formula, symmetry, system, theory, electron affinity [eV]
ordered In0.25Ga0.75P, Cm, "(010) facet, t_film = 9.8 Å", MS2, 4.33
ordered InTe0.5S0.5, Pmn21, "(100) facet, t_film = 4.2 Å", PW91, 4.32